Simulation summary

| Compound | Functional | Work of separation [J/m²] | Shortest distance across [Å] | Contact potential [eV] |
|---|---|---|---|---|
| Ni₃P(110) deposited on NiAl(110) | r2SCAN+rVV10 | 2.87 | 2.31 | -0.01 |